With r²SCAN, we obtain for HgZnSn2Sb4 [#82] (at 4.5 GPa) a lowest zone-center optical phonon frequency (negative if imaginary) of 21.98 cm-1. With GGA-PBEsol, we obtain for AlBAs2 [#115] a theoretical bandgap energy of 0.4 eV. With GGA-PBEsol, we obtain for B4N2PAs [#25] an enthalpy of formation of -0.2 eV per atom. With revTPSS, we obtain for ZnCd3Te4 [#160] a hole conductivity effective mass (directional harmonic mean) of 0.187 m_0. Calculations on HfTaMg2 [#123] with GGA-PBEsol (remark: without LO-TO splitting) yield a highest optical phonon frequency at Γ of 302 cm-1. Calculations on RhCuTe4 [#10] (uniaxial strain ∥ [100]: +1.6%, transverse dimensions constant) with r²SCAN yield a lowest zone-center optical phonon frequency (negative if imaginary) of 57.55 cm-1. Calculations on GaAlP2 [I-42d] (-1.5% biaxial strain in the (001) plane) with r²SCAN yield an energy relative to the unstrained structure of 4.389 meV atom⁻¹ and a mean in-plane stress (negative in compression) of -2.286 GPa. Calculations on TlInS [#63] (biaxial ε∥ = -2.4%, (001) plane) with r²SCAN yield a DOS near EF (about ±0.2 eV) of 0.186 states/eV per atom, an energy relative to the unstrained structure of 8.302 meV atom⁻¹ and a mean in-plane stress (negative in compression) of -2.028 GPa.